Simulation summary

At the rev-vdW-DF2 level, RuCl2(CO)2(a) → RuCl2(CO)(a) + CO(a) on the (110) face of CsCl-prototype RuSi terminated by both Ru and Si (remark: this method missed its lab check; further bonds break past the saddle) shows an activation barrier from the adsorbed reactant of 0.74 eV. At the r²SCAN+rVV10//rev-vdW-DF2 level, the cleavage of one H atom from adsorbed CH2NH2 to form CHNH2* and H* on the Sc/Si termination of ScSi(010) (axes chosen so that c < a < b) (remark: the same calculation in rev-vdW-DF2 missed its lab check) shows an activation barrier from the adsorbed reactant of 1.76 eV. At the r²SCAN+rVV10//rev-vdW-DF2 level, the reaction SiN(CH3)2* → N(CH3)2* + Si* on Si/Ti-terminated C54-TiSi2(131) (axes a < b < c) (remark: the same calculation in rev-vdW-DF2 missed its lab check) shows an activation barrier from the adsorbed reactant of 0.41 eV. According to rev-vdW-DF2, the reaction Rh(Me-amd)* → Rh(CH3NC(CH3)NCH2)* + H* on Al/Rh-terminated RhAl(110) (Me-amd: N,N'-dimethylacetamidinate) (remark: this method missed its lab check; the barrier may be too low, as DFT didn't follow the whole path) has an activation barrier from the adsorbed reactant of 0.67 eV.